HSEsol run on CsI3Rb2 [Immm, no. 71] finished: E_f = -1.6 eV per atom
PBE run on scheelite-type LuVO4 [I41/a] finished: E_f = -2.9 eV per atom
HSEsol run on BaBr4CsNa [Pnma, no. 62] finished: E_f = -2.0 eV per atom
r2SCAN+rVV10 run on CdMgS2 [Cmmm, no. 65] finished: E_f = -1.2 eV per atom
r2SCAN+rVV10 run on La2Cd3Cl12 [P-3], no spin finished: E_f = -2.0 eV per atom
r²SCAN run on CsTaCl6 [P312] finished: E_f = -1.8 eV per atom [measured: CsTaCl6 (phase not stated): formation enthalpy -1410 kJ/mol (single crystal, 298 K)]
r²SCAN run on Na3TlCeO5 [C2/m] finished: E_f = -2.1 eV per atom
r²SCAN run on As2AuFeLi2 [P-4m2, no. 115] finished: E_f = -0.4 eV per atom
r²SCAN run on CrFeP2 [P21/m], no spin finished: E_f = -0.4 eV per atom
r2SCAN+D4 run on Cl8N2O4S5 [P1, no. 1] finished: E_f = -0.3 eV per atom
HSEsol run on LiMgRbSe2 [I-4m2, no. 119] finished: E_f = -1.4 eV per atom
PBE run on CsNi3S4 [P6/mmm, no. 191] finished: E_f = -0.6 eV per atom
r2SCAN0 run on vaterite-type YBO3 [C2/c] finished: E_f = -3.5 eV per atom
r²SCAN run on CuLi2Ni2O5 [Cm, no. 8] finished: E_f = -1.4 eV per atom
r2SCAN+rVV10 run on F6PbSnTl2 [R3, no. 146] finished: E_f = -2.2 eV per atom
r²SCAN run on CoPt2Cu [P4/mmm] finished: E_f = -0.2 eV per atom